Calculated properties

Ti(N(CH3)2)2NCl adsorbed on N/Ti-terminated TiN(100)
functional: rev-vdW-DF2
intra-adsorbate Ti–Cl bond length: 2.53 Å